First-principles data

Formula  Space group  System  measured  Method  Remark  Result
AuMnS2  P2/c  -  -  DFT (PBEsol)  -  density 8.029 g/cm³; mean distance to the nearest neighbour 2.282 Å; lattice constant a 7.078 Å; lattice constant b 3.252 Å; lattice constant c 5.729 Å; β of the conventional cell 97.53 °
fcc platinum  -  -  density 21.5 g/cm³ (fc cubic, 293 K), a = 3.92 Å (cubic)  DFT (PBEsol)  -  density 21.57 g/cm³; mean distance to the nearest neighbour 2.769 Å; lattice constant a 3.916 Å; mean distance from the Pt site to its 12 nearest neighbours 2.769 Å
tungsten sulfoselenide (WSeS)  Imm2, No. 44  -  -  HSE06+D3  -  density 8.541 g/cm³; mean distance to the nearest neighbour 2.429 Å; lattice constant a 3.204 Å; lattice constant b 25.85 Å; lattice constant c 5.537 Å
Sb3NbO7  C2221, No. 20  -  -  DFT (PBEsol)  -  density 6.162 g/cm³; mean distance to the nearest neighbour 2.064 Å; lattice constant a 7.657 Å; lattice constant b 10.72 Å; lattice constant c 7.487 Å; mean distance from the Sb site to its first shell of neighbours 2.397 Å
SnBr2O3S2  P3121, No. 152  -  -  r2SCAN+D3(BJ)  -  density 3.775 g/cm³; mean distance to the nearest neighbour 1.887 Å; lattice constant a 6.760 Å; lattice constant c 13.02 Å; mean distance from the Br site to its first shell of neighbours 2.476 Å
Ca2CdSb2  Cmc21, No. 36  -  -  HSE06 hybrid DFT  -  density 4.816 g/cm³; mean distance to the nearest neighbour 2.986 Å; lattice constant a 4.643 Å; lattice constant b 17.53 Å; lattice constant c 7.391 Å; mean distance from the Ca site to its first shell of neighbours 3.267 Å
AuZrP2  P4/nmm, No. 129  -  -  r2SCAN meta-GGA  -  density 8.462 g/cm³; mean distance to the nearest neighbour 2.699 Å; lattice constant a 3.743 Å; lattice constant c 9.810 Å; mean distance from the Au site to its 8 nearest neighbours 2.710 Å
Fe2MnNi  Fm-3m  -  -  r2SCAN meta-GGA  -  density 7.789 g/cm³; mean distance to the nearest neighbour 2.499 Å; lattice constant a 5.770 Å; mean distance from the Ni site to its 8 nearest neighbours 2.499 Å
Li2YScTe4  P2/m, No. 10  -  -  DFT (PBEsol)  -  density 5.210 g/cm³; mean distance to the nearest neighbour 2.945 Å; lattice constant a 7.256 Å; lattice constant b 4.188 Å; lattice constant c 7.311 Å; β of the conventional cell 109.3 °
Ni2Cu4Al7Sn  Pm  -  -  r2SCAN meta-GGA  -  density 5.657 g/cm³; mean distance to the nearest neighbour 2.462 Å; lattice constant a 5.108 Å; lattice constant b 4.042 Å; lattice constant c 9.952 Å; β of the conventional cell 104.0 °
silicon-III  -  +2.4% [001] uniaxial strain  Si (Si-III (gamma), cubic, Ia-3): density 2.559 g/cm³ (metastable, after pressure release)  r2SCAN meta-GGA  -  density 2.499 g/cm³; mean distance to the nearest neighbour 2.323 Å; shortest distance from Si to its first shell of neighbours 2.323 Å; longest distance from Si to its first shell of neighbours 2.423 Å; mean transverse strain -0.382 %
IFCl2  P-1, No. 2  -  -  r2SCAN+D3(BJ)  -  density 3.420 g/cm³; mean distance to the nearest neighbour 2.228 Å; lattice constant a 5.519 Å; lattice constant b 5.522 Å; lattice constant c 7.562 Å; mean distance from the F site to its first shell of neighbours 1.950 Å
TaVW2  Fm-3m  -  -  r2SCAN meta-GGA  -  density 15.83 g/cm³; mean distance to the nearest neighbour 2.733 Å; lattice constant a 6.313 Å; mean distance from the V site to its 8 nearest neighbours 2.733 Å
cadmium titanium oxide (CdTiO3)  I4/mcm, No. 140  -  CdTiO3 (orthorhombic, Pnma): density 6.5 g/cm³ (298 K)  HSE06 hybrid DFT  -  density 6.269 g/cm³; mean distance to the nearest neighbour 2.023 Å; lattice constant a 5.374 Å; lattice constant c 7.641 Å; mean distance from the Cd site to its 8 nearest neighbours 2.524 Å
Gd2Ni8PbGe  Immm  -  -  DFT (PBEsol)  -  density 10.15 g/cm³; mean distance to the nearest neighbour 2.466 Å; lattice constant a 4.957 Å; lattice constant b 8.122 Å; lattice constant c 8.646 Å; mean distance from the Pb site to its 8 nearest neighbours 2.599 Å
TiTaNiGe5  P4/mmm, No. 123  -  -  r2SCAN meta-GGA  -  density 8.683 g/cm³; mean distance to the nearest neighbour 2.704 Å; lattice constant a 3.824 Å; lattice constant c 8.510 Å; mean distance from the Ge site to its 12 nearest neighbours 2.830 Å
CsRbHgTe  P-43m, No. 215  -  -  HSE06 hybrid DFT  -  density 5.161 g/cm³; mean distance to the nearest neighbour 3.767 Å; lattice constant a 8.893 Å
AgAuGa2Se4  Ama2, No. 40  -  -  r2SCAN meta-GGA  -  density 6.304 g/cm³; mean distance to the nearest neighbour 2.455 Å; lattice constant a 8.464 Å; lattice constant b 8.363 Å; lattice constant c 11.31 Å
Ge6SSeTe4  Cm, No. 8  -  -  DFT (PBEsol)  -  density 5.280 g/cm³; mean distance to the nearest neighbour 2.661 Å; lattice constant a 18.38 Å; lattice constant b 3.962 Å; lattice constant c 10.15 Å; β of the conventional cell 115.9 °
ZrFe6Ge4Si2  P6/mmm, No. 191  -  -  DFT (PBEsol)  doubtful  density 7.739 g/cm³; mean distance to the nearest neighbour 2.442 Å; lattice constant a 4.929 Å; lattice constant c 7.882 Å; mean distance from the Zr site to its 20 nearest neighbours 2.996 Å
Sb3AuO6  P2/m, No. 10  -  -  DFT (PBEsol)  -  density 7.388 g/cm³; mean distance to the nearest neighbour 2.090 Å; lattice constant a 4.003 Å; lattice constant b 5.486 Å; lattice constant c 6.821 Å; β of the conventional cell 98.93 °
CoAuCuBi3  P-3m1, No. 164  -  -  r2SCAN meta-GGA  -  density 12.00 g/cm³; mean distance to the nearest neighbour 2.696 Å; lattice constant a 4.338 Å; lattice constant c 16.07 Å; mean distance from the Bi site to its 6 nearest neighbours 2.844 Å
VAu3  P63/mmc, No. 194  -  -  r2SCAN meta-GGA  not the ground state  density 15.61 g/cm³; mean distance to the nearest neighbour 2.856 Å; lattice constant a 5.776 Å; lattice constant c 4.725 Å; mean distance from the Au site to its 12 nearest neighbours 2.892 Å
LiGeP  P63mc, No. 186  -  -  r2SCAN meta-GGA  -  density 3.277 g/cm³; mean distance to the nearest neighbour 2.506 Å; lattice constant a 3.579 Å; mean distance from the Li site to its 6 nearest neighbours 2.827 Å
SrCaMgAl7  P-4m2, No. 115  -  -  r2SCAN meta-GGA  -  density 2.553 g/cm³; mean distance to the nearest neighbour 2.785 Å; lattice constant a 4.397 Å; lattice constant c 22.94 Å; mean distance from the Al site to its first shell of neighbours 2.686 Å
KNaThCl6  Cm, No. 8  -  -  DFT (PBEsol)  -  density 2.890 g/cm³; mean distance to the nearest neighbour 2.718 Å; lattice constant a 12.49 Å; lattice constant b 7.569 Å; lattice constant c 7.184 Å; β of the conventional cell 121.0 °
SrCaCd2O4  I4/mmm  -  -  r2SCAN meta-GGA  -  density 5.688 g/cm³; mean distance to the nearest neighbour 2.295 Å; lattice constant a 6.106 Å; lattice constant c 6.523 Å; mean distance from the Cd site to its 4 nearest neighbours 2.159 Å
Cr2Ga  I4/mcm  -  -  DFT (PBEsol)  -  density 7.563 g/cm³; mean distance to the nearest neighbour 2.152 Å; lattice constant a 5.654 Å; lattice constant c 4.772 Å; mean distance from the Ga site to its 10 nearest neighbours 2.498 Å
ZrMo2CrN4  P3m1, No. 156  -  -  r2SCAN meta-GGA  -  density 7.847 g/cm³; mean distance to the nearest neighbour 2.157 Å; lattice constant a 2.936 Å
KCaTa2O6  Fm-3m, No. 225  -  -  r2SCAN meta-GGA  -  density 6.988 g/cm³; mean distance to the nearest neighbour 2.164 Å; lattice constant a 7.992 Å; mean distance from the Ca site to its 12 nearest neighbours 2.826 Å
potassium hydrogen sulfide (KHS)  Pmm2, No. 25  -  KHS (R-3m): density 1.69 g/cm³  r2SCAN+D3(BJ)  -  density 1.967 g/cm³; mean distance to the nearest neighbour 1.876 Å; lattice constant a 4.083 Å; lattice constant b 4.088 Å; lattice constant c 3.649 Å; mean distance from the K site to its 2 nearest neighbours 2.945 Å
RbNiO6I  P312  -  -  DFT (PBEsol)  -  density 4.439 g/cm³; mean distance to the nearest neighbour 1.985 Å; lattice constant a 4.980 Å; lattice constant c 6.393 Å; mean distance from the Rb site to its 6 nearest neighbours 2.839 Å